r2SCAN on r2SCAN+rVV10 geometries gives a substrate-free TiO2 film (tetragonal rutile, P42/mnm) with (110) orientation and 6 layers of cations (2×1, bare, 1 Ce for Ti per cell (38 Å²), dopants in the middle layers of the film) (remark: not checked against measurements) a solution energy (taking up fluorite CeO2 and giving off rutile TiO2) of 2.151 eV per Ce and a magnitude of the dopant-induced change in the vacuum potential step across the slab of 0.43 eV. one-shot HSE06 on r2SCAN+rVV10 orbitals and geometries predicts that a free-standing (100) film of 6 cation layers cut from polar orthorhombic (Pca21) ZrO2 (polar axis c, 1×2 cell, bare, doped with 1 Ce for Zr per 51 Å² cell, dopants in the middle layers) (remark: not checked against measurements; the doped film is only metastable) has an E_sol(Ce) per Ce, fluorite CeO2 absorbed, monoclinic ZrO2 expelled of 0.463 eV per Ce. PBEsol on r2SCAN+rVV10 geometries predicts that a slab model of the monoclinic Hf0.5Zr0.5O2 (-111) surface (P21/c, free-standing, 6 cation layers) (Hf and Zr in alternate planes, bare, doped with 1 Ce for Hf per 44 Å² cell, dopants in the outermost cation layer) (remark: not checked against measurements) has an E_sol(Ce) per Ce, fluorite CeO2 absorbed, monoclinic HfO2 expelled of -0.167 eV per Ce and a doping-induced change in the vacuum level difference (dopant-side surface minus opposite surface) of -0.41 eV.